| formula | symmetry | case | theory | Rh–N nearest-neighbour bond length for charge -2 [Å] | displacement of Rh from the lattice site in charge state -2 [Å] | Rh–N nearest-neighbour bond length for charge -3 [Å] | displacement of Rh from the lattice site in charge state -3 [Å] |
|---|---|---|---|---|---|---|---|
| orthorhombic Si2CN4 | #41 | Rh_C center | HSE | 1.76 | 1.24 | 1.82 | 1.28 |